aluminum orthovanadate in I-4m2 | PBE | theoretical energy band gap 0.5 eV